compound & symmetry & case & method & remark & result \\
\hline
a free-standing (101) film of 5 cation layers cut from tetragonal (P42/nmc) ZrO2 & - & indexed on a 3.6 × 3.6 × 5.2 Å cell, with 4 × (O replaced by NH) on each face per 45 Å² cell & r²SCAN+rVV10 & not checked against measurements & change from the bulk in the spacing between cation layers 1 and 2 (counted from the surface, mean of both faces) -2.6 %; change from the bulk in the spacing between cation layers 2 and 3 (counted from the surface, mean of both faces) -0.2 % \\
Ne + I system (two neutral atoms in free space) & - & spin treatment: unrestricted, state: lowest found & scalar-relativistic LDA & unlike r2SCAN's & net number of unpaired spins (0.2 Å apart) 1 \\
amorphous Al2O3 with 7.2 OH per nm² & - & ethanol adsorbed, 1.11 nm² cell & ωB97M-V//r²SCAN+rVV10 & not checked against measurements; one patch of a glass that a learned potential made; the slab has a lower form & molecular adsorption energy (negative if bound) -1.19 eV \\
AlCl3 adsorbed on the clean, buckled-dimer Si(100)-p(2×2) surface & - & not dissociated, surface concentration 0.85E14 cm-2 & RPA+rSE@PBEsol//r²SCAN+rVV10 & not checked against measurements; counts from the monomer, though the vapour can be largely dimers & adsorption energy (negative if bound) -2.11 eV \\
reactant complex of the gas-phase oxidative addition Ru(C2H5)Cp(CO) + NH3 → RuH(C2H5)(NH2)Cp(CO) & - & total electron spin 0 & PBE0-D3(BJ)//ωB97X-D3(BJ) & not checked against measurements & enthalpy at 298 K relative to the separated reactants -49.1 kJ/mol \\
amorphous 2:3:1 indium-gallium-zinc oxide & - & H atom (neighbours Ga at 1.84 Å (which has 4 O), In at 2.03 Å (4 O); nearest O at 2.48 and 2.62 Å) at an O vacancy holding one H (charge 0; as H on metal; the missing O was bonded to 1 In and 2 Ga; nearest metals In at 1.8 Å, Ga at 1.9 Å, Ga at 2.4 Å, Zn at 2.8 Å and In at 3.0 Å) & HSE06 on r²SCAN geometries & a learned potential made the glass; this form is never the stable one in HSE06 & net s spin on the atom (in its PAW sphere) 0.073 electrons \\
gaseous COI2 & - & name: diiodooxocarbon & binary-encounter-Bethe (BEB) theory on Hartree-Fock orbitals with an ωB97M-V threshold & not checked against measurements & total electron-impact ionization cross section at 10 eV 0.0478 Å²; total electron-impact ionization cross section at 12 eV 0.949 Å²; total electron-impact ionization cross section at 15 eV 3.11 Å²; total electron-impact ionization cross section at 20 eV 5.99 Å²; total electron-impact ionization cross section at 30 eV 9.63 Å²; total electron-impact ionization cross section at 50 eV 12.1 Å² \\
gas-phase dissociation InMe2(vinyl) → InMe2 + C2H3 & - & - & PBE0-D3(BJ)//ωB97X-D3(BJ) & not checked against measurements & bond dissociation energy at 0 K 2.94 eV \\
Be/O co-substituted wurtzite Al0.75Sc0.25N (4.17% of cation sites Be, 4.17% of anion sites O) & - & fully relaxed Al34Sc12Be2N46O2 supercell, one special quasi-random structure & r²SCAN+rVV10 & not checked against measurements & lattice constant a 3.221 Å; lattice constant c 4.968 Å \\
wurtzite-structure Ga0.75Sc0.25N with 16.7% of its cation sites occupied by Y & - & fully relaxed Ga28Sc12Y8N48 supercell, one special quasi-random structure & LDA & not checked against measurements & electromechanical coupling kt² 18.8 % \\
Na_i in amorphous CaMgSi2O6 & - & +1 charge state, Fermi level at the middle of the gap, averaged over supercells using the most stable site in each & DD-PBE0 on r²SCAN geometries & not checked against measurements; a learned potential made the glass & solution energy (against a free Na atom) -3.30 eV \\
pristine Mo(110) & - & (diisopropylamino)silane adsorbed, A = 1.12 nm² per cell & r²SCAN+rVV10 & - & molecular adsorption energy (negative if bound) -3.29 eV \\
bare Ru(0001) surface & - & C atom (in CH3In; bonded to 3 H and In) of reacted InMe3 (split into CH3In (on Ru) and 2 × CH3 (on Ru)), surface coverage 0.99 nm⁻² & r²SCAN on r²SCAN+rVV10 geometries & other products may be lower & Bader charge of C (ground state) -0.34 e \\
bare Ir(111) surface & - & Si atom (in C3H9Si; bonded to 3 C, and to Ir of the surface) of reacted SiHMe3 (split into C3H9Si (on Ir) and H (on Ir)), surface coverage 0.98 nm⁻² & RPBE ΔSCF on r²SCAN+rVV10 geometries & not checked against measurements; other products may be lower & core-level Si 2p3/2 binding-energy shift (relative to Si bonded to H and 3 C in gaseous SiHMe3, after adding the adsorbate-free surface's work function) -1.52 eV \\
gas-phase dissociation Zn(Me-amd)2⁺ → Zn(Me-amd) + Me-amd⁺ (rearranged) & - & Me-amd: N,N'-dimethylacetamidinato & ωB97M-V//ωB97X-D3(BJ) & not checked against measurements & dissociation energy at 0 K 4.95 eV \\
Si2ON2 & Cmc21 & Pd on Si's site, with the pure elements as reservoirs & HSE & a hybrid suits this metal reservoir poorly; not checked against measurements & formation energy with Fermi level in mid gap 8.25 eV; most stable charge with Fermi level in mid gap -1 e; formation energy with Fermi level at valence band top (charge +1) 9.08 eV; formation energy with Fermi level at valence band top (charge 0) 9.72 eV; formation energy with Fermi level at valence band top (charge -1) 11.55 eV; formation energy with Fermi level at valence band top (charge -2) 15.14 eV \\
W & Im-3m, No. 229 & substitutional Ag (W site) at the mixed-character 1/2⟨111⟩ dislocation with 71° between line and Burgers vector, b = 1/2⟨111⟩, line direction ⟨111⟩, slip plane (110), defect spacing of 8.2 Å along the line & r²SCAN on PBEsol geometries & this method missed its lab check & binding energy to the dislocation (positive if they attract) 1.12 eV \\
decomposition of adsorbed CH2CH to adsorbed CH2 and adsorbed CH on Al/Rh-terminated RhAl(110) & - & - & harmonic transition-state theory on optB88-vdW//rev-vdW-DF2 & the same calculation in rev-vdW-DF2 missed its lab check on barriers; the saddle has no imaginary mode on a rigid slab & log10 of the forward rate constant in s⁻¹ (200 °C) -2.7; log10 of the forward rate constant in s⁻¹ (300 °C) 0.1; log10 of the forward rate constant in s⁻¹ (400 °C) 2.1; log10 of the backward rate constant in s⁻¹ (300 °C, per site at unit coverages) 7.8 \\
amorphous SiO2 film surface with an areal OH density of 4.1/nm² & - & reaction hexyne → C6H10(HO)* (in which the surface's Si-O bond parts, with what it took from the surface in brackets; hexyne = 3-hexyne), A = 1.45 nm² per cell & ωB97M-V//r²SCAN+rVV10 & not checked against measurements; one patch of a glass that a learned potential made; the slab has a lower form & reaction energy (from the separated reactants to the adsorbed products, with the surface annealed) -0.83 eV \\
gas-phase DI channel e⁻ + CrOBr → 2e⁻ + CrBr⁺ + O & - & - & ωB97M-V//ωB97X-D3(BJ) & not checked against measurements; unsure, as CCSD(T) disagrees & thermochemical threshold energy at 0 K 12.74 eV \\
one Ne atom on free-standing graphene with a ten-atom hole (two fused rings) whose 8 rim atoms each carry one H & - & - & transition-state theory on HSE06-D3(BJ) on r²SCAN+rVV10 geometries & not checked against measurements; rough, by a factor of ten or more; no tunnelling & log10 of the rate of crossing the barrier through the sheet in s⁻¹ (per opening, from the gas at 1 bar, 25 °C) 4.8; log10 of the rate of crossing the barrier through the sheet in s⁻¹ (per opening, from the gas at 1 bar, 400 °C) 6.3 \\
A15 Mo3Pt & - & r2SCAN-relaxed structure & r²SCAN + SOC + Boltzmann transport with a constant relaxation time & the same calculation in r2SCAN missed its lab check on Hall coefficients for a constant mean free path; the lattice has imaginary phonons at 295 K in one or more functionals & ordinary weak-field Hall coefficient at 295 K (negative if electron-like) -1.36 ×10⁻¹⁰ m³/C \\
layer of adsorbed N(CH3)2 on silicon-terminated CoSi2 (111) & - & in-plane cell area 1.12 nm² & rev-vdW-DF2 & not checked against measurements & mean formation energy per adsorbate (0.9 per nm², against CH4(g), NH3(g) and H2(g)) 0.95 eV; mean formation energy per adsorbate (1.8 per nm², against CH4(g), NH3(g) and H2(g)) 1.00 eV; mean formation energy per adsorbate (2.7 per nm², against CH4(g), NH3(g) and H2(g)) 1.04 eV; mean formation energy per adsorbate (3.6 per nm², against CH4(g), NH3(g) and H2(g)) 1.08 eV; mean formation energy per adsorbate (4.5 per nm², against CH4(g), NH3(g) and H2(g)) 1.23 eV; mean formation energy per adsorbate (5.4 per nm², against CH4(g), NH3(g) and H2(g)) 1.45 eV \\
GaP & F-43m, No. 216 & shear displacement of 1/2[1-10] across the (111) slip plane, shuffle set, normal strain of −3% (negative = compressive), energies as enthalpies at that constant normal stress & LDA on r²SCAN geometries & not checked against measurements & unstable stacking fault energy (also relaxed sideways) 1260 mJ/m² \\